r²SCAN+rVV10 run on bare HfO2(-111) (monoclinic), reaction NH3 → NH2* + H* (dissociative adsorption), 1.31 nm² cell (remark: charges from the smooth valence density) finished: Bader charge of the reacting Hf atom at the transition state = 2.66 e, Bader charge of the reacting O atom at the transition state = -1.32 e, Bader charge of the reacting N atom at the transition state = -1.37 e, Bader charge of the reacting H atom at the transition state = 0.62 e